Simulation summary

PBEsol run on tetragonal indium gallium aluminum phosphide (In3Ga2AlP6) in P-4m2 (remark: doubtful) finished: mean electronic dielectric constant ε_∞ = 10.57, average lattice thermal conductivity at room temperature = 35.61 W/(m K), lattice contribution to the thermal conductivity normal to the c axis at room temperature = 40.51 W/(m K), c-axis κ_lat at room temperature = 25.82 W/(m K), isotropic average of the lattice thermal conductivity tensor at room temperature in the absence of isotopic disorder = 36.19 W/(m K), n_∞ (orientational average) = 3.252
PET-OMAD-S (machine-learned potential) run on Ti6Nb2Pd3Pt in I4mm finished: volume per atom = 15.7 Å3/atom
HISS+SOC run on LuRuIn5 in P4/mmm, on the lattice of LaRuIn5 finished: calculated band gap E_g = 0.00 eV
r2SCANh run on In5AlP5As in P3m1 finished: calculated band gap E_g = 1.43 eV